HfSn2GeSi2N8 (Pm) by MACE-MPA-0 (machine-learned potential) (remark: doubtful: the cell and its end members may not have kept one structure) -> ΔH$_{mix}$ relative to Sn$_3$GeSi$_2$N$_8$ (Pm) and Hf$_3$GeSi$_2$N$_8$ (Pm) 6.654 meV per atom